Simulation summary

Crystal  Symmetry  System  Functional  Result
Ti3RhCo4Ir4  P2/m  -  mBEEF  DOS within ~0.4 eV of EF 0.602 states/eV per atom; spin polarization near the Fermi level -23.12 %; largest atomic spin magnetic moment 1.792 μB
Ti6Co7Al16  Fm-3m  Mn substituting for Co (site 1 of 2), 1 in 7  r²SCAN  DOS within ~0.4 eV of EF 0.642 states/eV per atom; spin polarization near the Fermi level -26.52 %; total magnetic moment per cell 4.975 μB; largest atomic spin magnetic moment 2.356 μB
ZrTa2N4  Cmcm, No. 63  -  vdW-DF3-opt2  DOS within ~0.4 eV of EF 0.384 states/eV per atom
CuNiAl3  Cmcm, No. 63  -  rev-vdW-DF2  DOS within ~0.4 eV of EF 0.396 states/eV per atom